DFT results

## H-Si(110) surface with each top Si atom singly terminated, etch step (*Si)(*SiH)2Si• + CF3I(g) → (*Si)(*SiH)2SiI + CF3(g) (the dangling bond taking I from CF3I), 1.25 nm² slab model
r2SCAN+rVV10 results
remark: the saddle may be that of another motion
change in the cell's outward dipole (at the transition state, from the surface before the step): 0.01 e Å
Hirshfeld charge of the reacting Si atom (at the transition state): 0.01 e
Hirshfeld charge of the reacting C atom (at the transition state): 0.26 e
Hirshfeld charge of the reacting I atom (at the transition state): 0.07 e

## H-Ge(111) surface with each top Ge atom singly terminated, etch step (*Ge)SiCl3 → *GeCl + SiCl2(g) (SiCl2 leaving), 1.25 nm² slab model
r2SCAN+rVV10 results
remark: the saddle covers only part of the step
change in the cell's outward dipole (at the transition state, from the surface before the step): -0.32 e Å
Hirshfeld charge of the reacting Ge atom (at the transition state): 0.09 e
Hirshfeld charge of the reacting Si atom (at the transition state): 0.18 e
Hirshfeld charge of the reacting Cl atom (at the transition state): -0.05 e